| formula | space group | theory | result |
|---|---|---|---|
| Th₆TcIn₂ | P6̄2m | r2SCAN | spectral width of the hyperbolic regime 0.00 eV; avg. Im ε_inter for λ from 800 to 2500 nm 69 |
| Li4NiGeO6 | C2 | r2SCAN+U | absolute value of the nuclear quadrupole coupling constant of germanium 7.02 MHz; frequency of the uppermost Ge NQR line 1.16 MHz |
| CuGa4AlTe8 | P-42m | r2SCAN+rVV10 | hull distance 8 meV atom⁻¹; cohesive energy Ec 3.25 eV/atom; D_calc 5.54 g/cm^3; ΔHf (incl. SOC) -0.378 eV/atom |
| ScTiCo2 | P4/mmm | r2SCAN | calculated energy gap 0.0 eV |
| CoSc2SnO6 | R3 | r2SCAN+U | cobalt 3d occupation number per atom 7.2; barycentre of the filled part of the Co 3d band referenced to the valence band edge Ev -2.30 eV; scandium 3d occupation number per atom 1.2; barycentre of the filled part of the Sc 3d band referenced to the valence band edge Ev -3.10 eV; tin 5s occupation number per atom 0.6; barycentre of the filled part of the Sn 5s band referenced to the valence band edge Ev -6.74 eV |
| Ba₂Pd₅Ga₃ | Ibam | r2SCAN | average net Bader charge per Ba atom 1.29 e; average net Bader charge per Pd atom -0.69 e; average net Bader charge per Ga atom 0.29 e |
| La₂AlSi₃ | Imm2 | r2SCAN | bare intraband plasma frequency ħω_p 3.92 eV; lowest unscreened intraband plasma energy over electric-field directions 3.46 eV; lowest plasmon excitation energy 14.08 eV; localized surface plasmon resonance quality factor −ε1/ε2 at 633 nm 0.07; solar absorptance of an opaque sample 43 %; visible transmittance T_vis at a film thickness of 10 nm 30 % |
| W2Mo6Cr | P-3m1 | r2SCAN | compression modulus 255 GPa |